DFT results

* Al-decorated Σ3 (111)[11̄0] STGB of BCC W, 1.44 at/nm² of solute: RPBE (remark: the same calculation in r2SCAN missed its lab check) min. E_seg, E(most stable segregation site) − E(most stable site in bulk W) -0.33 eV